Calculated properties

KMgNiO₆I in P312, (0001) biaxial strain, ε = +2.4% by mBJ -> mean electron effective mass 1.30 m_e
GeSi₁₁ in Cm, (001) biaxial strain, ε = +2.4% by optB88-vdW -> mean electron effective mass 0.29 m_e
GaTe, free-standing 2D crystal by PBE -> mean electron effective mass 0.28 m_e
TiSi₂GeO₈ in P1̄, lattice parameters set to SnSi₂GeO₈ values by r2SCAN (remark: doubtful) -> mean electron effective mass 2.38 m_e
tetragonal SrSnO₃, (100) biaxial strain, ε = +3% by PBEsol -> mean electron effective mass 0.28 m_e
Ga2InP2As in Imm2 by PBEsol -> mean electron effective mass 0.06 m_e
CaMg₂Sb₂ in P3̄m1, +1.2% strain applied along the [11̄00] axis by PBEsol -> mean electron effective mass 0.29 m_e
ZnCdSSe in R3m by WC -> mean electron effective mass 0.10 m_e